{"formula": "CrAlO₂Cl₂", "sg": "Pmm2, #25", "case": "+1.5% uniaxial strain along [010]", "xc": "LDA+U", "remark": "doubtful", "electron band mass [m_e]": 1.18}
{"formula": "CsRb₂CrO₃", "sg": "P2₁3, #198", "xc": "r2SCAN", "highest spin moment of any atom [μ_B]": 2.690}
{"formula": "GdGa2AlO6", "sg": "Cm", "xc": "SevenNet-l3i5 (machine-learned potential)", "average volume per atom [Å³/atom]": 12.3}
{"formula": "MgZn₅O₆", "sg": "P-3m1, #164", "case": "-3% uniaxial strain along [11-20]", "xc": "WC", "directionally averaged hole effective mass (harmonic mean) [m_e]": 1.031, "energy difference ΔE with respect to the unstrained lattice [meV per atom]": 6.921, "uniaxial stress (tension positive) [GPa]": -7.928}
{"formula": "Bi₃SbTe₆", "sg": "Pm, #6", "xc": "rev-vdW-DF2", "average volume per atom [Å³/atom]": 34.4}
{"formula": "SnSi₃C₄", "sg": "P-43m, #215", "case": "+1% biaxial strain in the (111) plane", "xc": "GFN1-xTB (tight binding)", "electron band mass [m_e]": 0.54}
{"formula": "tetragonal CsPbI₃", "case": "+2% biaxial strain in the (001) plane", "xc": "PET-MAD-S 1.6+D3(BJ) (machine-learned potential)", "energy difference ΔE with respect to the unstrained lattice [meV per atom]": 3.772, "avg. in-plane stress (+ = tension) [GPa]": 0.598}
{"formula": "HgZn2S2Se", "sg": "P3m1", "xc": "PBE+D3(BJ)", "remark": "doubtful: it includes the strain energy of another functional's geometry", "heat of formation [eV per atom]": -0.55}